* aqueous-phase F⁻ attack that cleaves the Si–N bond of the SiN_x model cluster Si(OH)3-NH2, with 3 extra explicit water molecules and 1 M etchant, via an associative route: PBE0-D3(BJ)/SMD//B3LYP-D4 (remark: this method missed its lab check; the change with temperature is unreliable; ωB97M-V's Si-N barriers are far below those from measured etch rates) log10 of the per-bond transition state theory rate in s⁻¹ at 80 °C in 1 M etchant 5.0
* interstitial O in amorphous In-Ga-Zn oxide (In:Ga:Zn = 1:1:4), at a site where it rests at charge 0 as a peroxide ion, with O bonded to Zn at 2.00 Å, In at 2.23 Å, and O bonded to Zn at 1.97 Å, Zn at 1.98 Å: r2SCAN (remark: a learned potential made the glass; not checked against measurements, and a related check on crystals missed; a single hole may be bound too weakly; one site in one model; includes a lasting rearrangement of the glass; a lower form of another sort isn't counted) Ec − ε(-/0) 0.69 eV, Ec − ε(2-/-) 0.94 eV, ε(-/0) − Ev 0.57 eV, ε(2-/-) − Ev 0.31 eV